Mo2O5Cl2 in C2/m, No. 12 was studied in r²SCAN+D4, where its density equals 3.49 g cm⁻³ and its signed distance to the hull of all other phases (positive above) equals 9 meV per atom.